DFT results

## rhombohedral GaAlO3 in R3m, rhombohedral, (0001) plane strained biaxially by +2%, remaining dimensions unchanged
PBEsol results
nearest-neighbor distance averaged over all atoms: 1.926 Å
minimum distance from O to its nearest neighbors: 1.818 Å
maximum first-shell bond length around oxygen: 2.077 Å